## trigonal NbSi3C4 (space group P3m1, trigonal)
MACE-MPA-0 (machine-learned potential) results
minimum optical phonon frequency ω_min at the Γ point (imaginary modes negative): 97.18 cm⁻¹

## monoclinic SnPbSi4C3Ge3 (space group Cm, monoclinic)
LDA results
average DOS within approximately ±0.4 eV of the Fermi level: 0.246 states/eV per atom

## ScCoTeSe (space group P3m1), (11-20) surface, 7.4 Å film
BLYP results
average DOS within approximately ±0.2 eV of the Fermi level: 1.120 states/eV per atom

## monoclinic ordered GaTe0.5Se0.5 (space group Cm, monoclinic), atomically thin sheet, 4-layer-thick film
PBE+D3(BJ) results
average nearest-neighbor distance ⟨dNN⟩: 2.526 Å
thickness excluding van der Waals radii: 19.76 Å
mean spacing of neighbouring layers: 5.470 Å

## rhombohedral ordered CdS0.5Se0.5 (space group R3m, rhombohedral), (11-20) surface plane, 4.3 Å slab
PBEsol results
CBM depth below vacuum: 3.8 eV

## tetragonal intermetallic Cu4Zn (space group I4/m, tetragonal), (110) surface plane, 4.1 Å slab
PBEsol results
remark: doubtful: it includes the strain energy of another functional's geometry
surface energy per unit area: 1.9 J/m2

## trigonal GeSiC (space group P3m1, trigonal), neutral C-on-Ge antisite (CGe) (next to 4 C), 24 atoms/cell
r2SCAN results
average DOS within approximately ±0.4 eV of the Fermi level: 0.199 states/eV per atom

## SnC2Si9 (space group P3)
LDA results
effective mass of electrons: 0.29 m_0